First-principles data

Formula & Symmetry & Case & Theory & Remark & Surface energy [J/m2] \\
\hline
Cs2S2O6 & P63mc & (11-20) surface & r²SCAN+rVV10 & - & 0.28 \\
Sr$_2$Bi$_2$ZnTi$_3$O$_{12}$ & R3, rhombohedral & (11$\bar{2}$0) slab & r2SCAN & - & 1.14 \\
SrAcGaTiO6 & P42/mmc & (211) surface & r2SCAN & - & 1.47 \\
Cs$_2$TlP$_7$ & Cm, monoclinic & (110) slab & r²SCAN+rVV10 & - & 0.20 \\
Al4Zr3O12 & P4/nbm & (310) surface & r2SCAN & - & 1.38 \\
KBaNb₂O₆ & Fm3̄m & (100) facet & r2SCAN & - & 1.08 \\
TaAs$_4$ & C2/c, monoclinic & (100) slab & r²SCAN+rVV10 & - & 0.71 \\
KMgAsO$_4$ & P6$_3$, hexagonal & (21$\bar{3}$0) slab & r2SCAN & perhaps lowered by a distortion & 0.86 \\
Pb4Bi3 & P63/m & (10-10) surface & r²SCAN+rVV10 & - & 0.44 \\
TiPd$_3$Pt$_4$ & I4/mmm, tetragonal & (116) slab & r2SCAN & - & 1.86 \\
ZnBe$_3$Te$_4$ & Pmn2$_1$, orthorhombic & (230) slab & r2SCAN & - & 0.35 \\
Li3PS4 & I-42m & (101) surface & r2SCAN & - & 0.35 \\
Zn$_4$SeS$_3$ & P$\bar{4}$3m, cubic & (100) slab & r2SCAN & - & 0.72 \\
TlSn$_2$Br$_5$ & Pna2$_1$, orthorhombic & (310) slab & r²SCAN+rVV10 & - & 0.22 \\
BaCdS$_2$ & R$\bar{3}$m, rhombohedral & (10$\bar{1}$7) slab & r²SCAN+rVV10 & - & 0.56 \\
OsSiS & Pmn2$_1$, orthorhombic & (010) slab & r2SCAN & - & 1.52 \\
Mn$_2$NiBe & P4/nmm, tetragonal & (113) slab & r2SCAN & - & 2.17 \\
ZrNbAl$_6$ & P4/mmm, tetragonal & (001) slab & r2SCAN & - & 2.03 \\
AcGaN2 & P212121 & (012) surface & r2SCAN & - & 1.13 \\
Si$_7$C & P$\bar{4}$3m, cubic & (310) slab & r2SCAN & - & 1.27 \\
Sn2Ge3PI & Fdd2 & (012) surface & r2SCAN & - & 0.35 \\
LaAcO2Te & I4mm & (001) surface & r²SCAN+rVV10 & - & 0.90 \\
Hf$_2$TiNb$_3$O$_9$N$_3$ & P2$_1$, monoclinic & (10$\bar{3}$) slab & r2SCAN & - & 1.52 \\
MoAs$_2$Te$_2$ & P3m1, trigonal & (0001) slab & r2SCAN & - & 0.03 \\
PbTe$_3$ & P4/mmm, tetragonal & (001) slab & r²SCAN+rVV10 & - & 0.36 \\
Y4CoSc3W4O24 & P1 & (001) surface, no spin & r²SCAN+rVV10 & - & 1.57 \\
Rb6Sn2O7 & P21 & (101) surface & r2SCAN & - & 0.29 \\
chalcopyrite MgSiAs$_2$ & - & (110) slab & r²SCAN+rVV10 & - & 0.85 \\
Ba$_3$Bi$_4$O$_{12}$ & Im$\bar{3}$m, cubic & (411) slab & r²SCAN+rVV10 & - & 1.01 \\
PbSn$_3$Te$_4$ & Pm$\bar{3}$m, cubic & (100) slab & r²SCAN+rVV10 & - & 0.34 \\
ZnAs2Cl2 & R-3m & (11-26) surface & r²SCAN+rVV10 & - & 0.52 \\
LiCaAsO4 & P31c & (10-10) surface & r2SCAN & perhaps lowered by a distortion & 1.32 \\